Computed values

| compound | symmetry | case | theory | result |
|---|---|---|---|---|
| Ba2Pt3ZnSi4 | C222 | Sr dopant on a Ba site, 1 out of 6 | HSE12 | electronic density of states near the Fermi level (within about 0.4 eV) 0.328 states/eV per atom |
| Hf10VSnSb4 | C2 | Ta dopant on a Hf site (6-fold site), 1 out of 20 | optB86b-vdW | electronic density of states near the Fermi level (within about 0.4 eV) 0.809 states/eV per atom |
| Sc4BiSe3 | Pmmm | neutral Bi-on-Se antisite (site 1 of 2), supercell of 32 atoms | PBEsol | electronic density of states near the Fermi level (within about 0.4 eV) 0.532 states/eV per atom |
| CoNi | P-6m2 | Au dopant on a Ni site, x_Au = 8.33% | PBEsol | electronic density of states near the Fermi level (within about 0.4 eV) 1.100 states/eV per atom; spin polarization near the Fermi level -70.78 %; total spin magnetic moment of the cell 28.17 Bohr magnetons; maximum local spin moment 1.788 Bohr magnetons |
| SrRh6Sn3As | P-6m2 | neutral Rh vacancy (11-fold site), supercell of 33 atoms | HSE12s | electronic density of states near the Fermi level (within about 0.4 eV) 0.335 states/eV per atom |
| W2ReMoS6Se2 | - | freestanding sheet | r²SCAN | electronic density of states near the Fermi level (within about 0.4 eV) 0.276 states/eV per atom; E_mix (reference: WMoS3Se and WReS3Se sheets of the same type) 3.045 meV atom⁻¹ |
| Ga16TaTe15 | P3m1 | - | r²SCAN+D3(BJ) | electronic density of states near the Fermi level (within about 0.4 eV) 0.148 states/eV per atom |
| ErCo2Si2 | I4/mmm | - | HSE06 | electronic density of states near the Fermi level (within about 0.4 eV) 0.235 states/eV per atom; spin polarization near the Fermi level 0.74 %; maximum local spin moment 3.015 Bohr magnetons |
| Ba2Pd5B4 | C2/m | - | r²SCAN | electronic density of states near the Fermi level (within about 0.4 eV) 0.261 states/eV per atom |
| La2Ir4CuAs3 | P-4m2 | - | r²SCAN | electronic density of states near the Fermi level (within about 0.4 eV) 0.397 states/eV per atom |
| La7YCo3 | P3 | neutral Co vacancy, supercell of 33 atoms | BLYP | electronic density of states near the Fermi level (within about 0.4 eV) 1.269 states/eV per atom |
| Y4SiPTe2 | P2/m | neutral interstitial C atom, supercell of 32 atoms | HSE06 | electronic density of states near the Fermi level (within about 0.4 eV) 0.251 states/eV per atom |